First-principles data

ordered Mg₀.₅Zn₀.₅Sc [P4mm, #99]
functional: AM05
remark: doubtful: it includes the strain energy of another functional's geometry
E_f: -0.1 eV atom⁻¹

(001)-oriented Co₂PdNi₆ surface [C2/m, #12], 7.1 Å slab
functional: r²SCAN+SOC
E_vac − E_F: 4.4 eV